First-principles data

Formula  Space group  System  Functional  Remark  Formation energy E_f [eV]
HfSn2SiO8  Immm  neutral Hf-on-Sn antisite, 24-atom cell, from the pure elements  SevenNet-0 (machine-learned potential)  -  -5.5
Nb6MoSn  Pm-3  neutral niobium-on-molybdenum antisite defect (NbMo), 32-atom cell, chemical potentials of the pure elements  MACE-MPA-0 (machine-learned potential)  -  0.4
MgZn3Si2O8  Imm2  neutral vacancy on the oxygen sublattice (VO) (next to 1 Mg, 2 Si and 1 Zn), 28-atom cell, chemical potentials of the pure elements  HSE06  -  6.0
Sc2Rh4ZnGa  P4/mmm  neutral scandium-on-gallium antisite defect (ScGa), 32-atom cell, chemical potentials of the pure elements  r2SCAN  -  -0.1
ZrTi2SnS8  P2/m  neutral Sn-on-Ti antisite (site 2 of 2), 24-atom cell, from the pure elements  r²SCAN+D3(BJ)-ATM  -  3.4
CuO  I4/m  neutral Cu vacancy, 32-atom cell, O-rich  HSE06  doubtful: it includes the strain energy of another functional's geometry  0.0
W3MoGe2Si6  C2/m  neutral Si vacancy (next to 3 Ge, 2 Si and 5 W), 36-atom cell, from the pure elements  MACE-MPA-0 (machine-learned potential)  -  1.6
Sn8Ge7Si  P3m1  neutral Si-on-Ge antisite (site 6 of 7), 48-atom cell, from the pure elements  HSE06  doubtful: it includes the strain energy of another functional's geometry  0.2
Ag3SbF12  P-1  neutral vacancy on the fluorine sublattice (VF) (site 6 of 6), 32-atom cell, chemical potentials of the pure elements  LDA  doubtful: it includes the strain energy of another functional's geometry  3.3
PtPdNi2  P4/mmm  neutral vacancy on the palladium sublattice (VPd), 32-atom cell, chemical potentials of the pure elements  MACE-MPA-0 (machine-learned potential)  -  1.5
Y2Sc4InN7  Imm2  neutral indium-on-yttrium antisite defect (InY) (site 2 of 2), 28-atom cell, chemical potentials of the pure elements  PET-OMAD-S (machine-learned potential)  -  4.0
Ga2Al6N7P  P3m1  neutral Al-on-Ga antisite (next to 4 N), 48-atom cell, from the pure elements  HSE06  doubtful: it includes the strain energy of another functional's geometry  -1.8
CoGa4Al  I4/mcm  neutral aluminum-on-gallium antisite defect (AlGa), 24-atom cell, chemical potentials of the pure elements  r²SCAN-L  doubtful: it includes the strain energy of another functional's geometry  -0.2
CaFeSbO5  C2/c  neutral vacancy on the calcium sublattice (VCa), 32-atom cell, chemical potentials of the pure elements  PBEsol  -  7.7
Sr2Au4ZnSi3  P-4m2  neutral vacancy on the strontium sublattice (VSr), 30-atom cell, chemical potentials of the pure elements  r2SCAN  -  3.6
Ba8Au2AgP  P2/m  neutral vacancy on the gold sublattice (VAu), 24-atom cell, chemical potentials of the pure elements  r2SCAN  doubtful: it includes the strain energy of another functional's geometry  1.7
Ti4Pt3NiGe4  R3m  neutral vacancy on the germanium sublattice (VGe) (site 2 of 4), 36-atom cell, chemical potentials of the pure elements  r²SCAN+rVV10  doubtful: it includes the strain energy of another functional's geometry  4.4
RbNaCuP  P21/m  neutral vacancy on the copper sublattice (VCu), 32-atom cell, chemical potentials of the pure elements  r2SCAN  -  1.3
Sc2FePt  Fm-3m  neutral oxygen interstitial defect (O_i), 32-atom cell, chemical potentials of the pure elements  HSE06  doubtful: it includes the strain energy of another functional's geometry  -5.8
HfTiW14  Cmmm  neutral vacancy on the tungsten sublattice (VW) (site 6 of 6), 32-atom cell, chemical potentials of the pure elements  MACE-MPA-0 (machine-learned potential)  -  3.2
Hf3NbCN2  Imm2  neutral vacancy on the carbon sublattice (VC), 35-atom cell, chemical potentials of the pure elements  PET-OMAD-S (machine-learned potential)  -  1.4
Zr3C2Sn  P63/mmc  neutral vacancy on the carbon sublattice (VC), 36-atom cell, chemical potentials of the pure elements  SG4  doubtful: it includes the strain energy of another functional's geometry  2.7
Hg2Zn4S5Se  P3m1  neutral Hg vacancy (site 2 of 2), 36-atom cell, from the pure elements  r²SCAN+D3(BJ)-ATM  -  2.4
LaIrAl  Pnma  neutral aluminum-on-lanthanum antisite defect (AlLa), 24-atom cell, chemical potentials of the pure elements  vdW-DF-cx  doubtful: it includes the strain energy of another functional's geometry  1.4